Calculated properties

crystal & symmetry & case & method & remark & surface energy [J/m2] & measured \\
\hline
ordered In$_{0.2}$Ga$_{0.8}$As (11$\bar{2}$0) surface & R3m & 8.1 Å thick film & DFT-LDA & doubtful: it includes the strain energy of another functional's geometry & 0.72 & - \\
PtNiGeSi (010) surface & Pmc2$_1$ & 11.8 Å thick film & DFT-LDA & - & 2.22 & - \\
YAuPb & F-43m & (110) surface, 9.5 Å film & r²SCAN & doubtful: it includes the strain energy of another functional's geometry & 1.15 & - \\
La$_2$ScInO$_6$ (010) surface & P2$_1$/c & 5.9 Å thick film & GGA-PBEsol & - & 1.09 & - \\
CoPtSi$_4$ (11$\bar{2}$0) surface & R$\bar{3}$m & 5.8 Å thick film & GGA-PBE & doubtful: it includes the strain energy of another functional's geometry & 1.40 & - \\
Co (110) surface & Fm$\bar{3}$m & 12.2 Å thick film & GGA-PBE & doubtful & 2.93 & Co (Fm-3m): mean surface energy 2.282 J/m² (high temperature, near melting point) \\
antifluorite Li$_2$O (111) surface & - & 13.2 Å thick film & GGA-PBE & doubtful: it includes the strain energy of another functional's geometry & 0.52 & - \\
FeCoSi$_4$ (11$\bar{2}$0) surface & R$\bar{3}$m & 7.6 Å thick film & r²SCAN & doubtful & 1.80 & - \\
epsilon-Ag$_3$Sn (100) surface & Pmmn & 9.6 Å thick film & GGA-PBE & doubtful: it includes the strain energy of another functional's geometry & 0.62 & - \\
ordered Sr$_{0.5}$Ca$_{0.5}$Br$_2$ (11$\bar{2}$0) surface & R$\bar{3}$m & 10.4 Å thick film & DFT-LDA & - & 0.36 & - \\
TaNbO$_5$ (010) surface & P2$_1$/m & 7.7 Å thick film & GGA-PBEsol & - & 0.68 & - \\
Ni (001) surface & Fm$\bar{3}$m & 5.3 Å thick film & ADP (force field) & - & 2.14 & Ni (fcc, Fm-3m): mean surface energy 1.8 J/m² \\